Calculated properties

- Sn3Ge3Si2C4 (P1): r2SCAN volume 17.0 Å³ per atom
- SnTe2 (C2/m), Bi substituting for Te, 1 in 16: LDA (remark: doubtful) substitution energy 0.28 eV